DFT results

A Br atom (bonded to Ti of the surface) of reacted SiBr4 (split into Br3Si (on Ti) and Br (on Ti)) on bare (100) face of TiN (coverage 0.86 per nm²) was studied in PBEsol ΔSCF on r2SCAN+rVV10 geometries (remark: its lab check passed, but had no case like this; other products may be lower), where its core-level Br 3d5/2 binding energy (from the Fermi level, calibrated to one measured line) equals 68.31 eV.
A Br atom (no bond to the surface; accepting 4 H bonds from N) of reacted HBr (split into Br (with no bond to the surface) and H (on N)) on AlN(10-10), with one NH2 on each top Al and one H on each top N (coverage 1.08 per nm²) was studied in HSE06 ΔSCF on r2SCAN+rVV10 geometries (remark: its lab check passed, but had no case like this; other products may be lower), where its core-level Br 3d5/2 binding energy (from the vacuum level of the adsorbate-free surface, calibrated to one measured line) equals 71.67 eV.